Computed values

Zr2Ir2Ge (C2/c); DFT (r2SCAN); nearest-neighbour bond length d(Ir–Ge): 2.53 Å; nearest-neighbour bond length d(Zr–Ir): 2.73 Å
V$_2$(OH)$_2$BrCl (#156); r²SCAN+U+rVV10; net spin moment: 0.00 μB per atom
FeNi$_7$Pd$_2$ (#10); DFT (r2SCAN); net spin moment: 0.88 μB per atom
NaLiPaBr$_6$ (#163); hybrid DFT (HSE06); calculated E$_g$: 3.35 eV
SrPt$_2$CuAl (#119); DFT (r2SCAN); real permittivity ε′ at 633 nm: -2.8; imaginary part of the dielectric function at 633 nm: 16
V$_2$Ru$_2$Ge (#166); DFT (r2SCAN); product of resistivity and electron mean free path along the least favourable axis: 14.5 ×10⁻¹⁶ Ω m²
Mg$_4$Au$_5$Sb (#123); DFT (r2SCAN); Au 5d orbital occupancy per atom: 9.8; DOS-weighted average of E − E$_F$ over occupied Au 5d states: -4.99 eV; Sb 5s orbital occupancy per atom: 1.9; DOS-weighted average of E − E$_F$ over occupied Sb 5s states: -9.17 eV; Sb 5p orbital occupancy per atom: 3.5; DOS-weighted average of E − E$_F$ over occupied Sb 5p states: -3.70 eV
LaPd$_4$CuSb$_2$ (#166); DFT (r2SCAN); width of the hyperbolic frequency range: 0.00 eV; average interband ε₂ between 800 and 2500 nm: 34
Pb$_5$Ga$_3$F$_{19}$ (#108); r²SCAN+SOC; r2SCAN-calculated gap including spin-orbit effects: 4.92 eV
CdZnPdF$_6$ (#163); DFT (r2SCAN); density-of-states mass of conduction electrons: 29 m_e; electron effective density of states (Nc) at room temperature: 3.9e+21 per cm³; energy separation to the next conduction band of the same spin: 0.04 eV; valence-band hole effective mass: 20 m_e; valence-band density-of-states effective mass: 19 m_e; effective density of states in the valence band at room temperature: 2.2e+21 per cm³
SrCaVF6 (P-31c); r²SCAN+U; principal EFG component V$_{zz}$ at the F site: 3.84 ×10²¹ V/m²; asymmetry parameter of the electric field gradient at F: 0.63
HfZrRu$_2$ (#225); DFT (r2SCAN); nearest-neighbour bond length d(Hf–Ru): 2.81 Å; nearest-neighbour bond length d(Zr–Ru): 2.81 Å
AcIrH$_4$ (#15); DFT (r2SCAN); average QTAIM atomic volume of Ac: 22.9 Å3; average QTAIM atomic volume of Ir: 23.8 Å3; average QTAIM atomic volume of H: 6.5 Å3
SrSbTeO$_6$ (#163); hybrid DFT (HSE06); calculated E$_g$ (direct): 1.16 eV; calculated band gap with SOC: 0.90 eV
La$_4$IrPd (#15); DFT (r2SCAN); avg. Bader charge (La): 1.03 e; avg. Bader charge (Ir): -2.25 e; avg. Bader charge (Pd): -1.88 e
Sr$_2$Pt$_4$SbAs$_3$ (#115), 121Sb Mössbauer spectroscopy; DFT (r2SCAN); δ$_{IS}$ (Sb, rel. to InSb): 0.10 mm/s; antimony nuclear quadrupole coupling e²Qq: 6.36 mm/s; principal EFG component V$_{zz}$ at the Sb site: -14.5 ×10²¹ V/m²; asymmetry parameter of the electric field gradient at Sb: 0.00